crystal  symmetry  functional  remark  highest zone-center phonon frequency [cm⁻¹]
Ta2Ir5Co  No. 38  PET-OMat-S (machine-learned potential)  without LO-TO splitting  209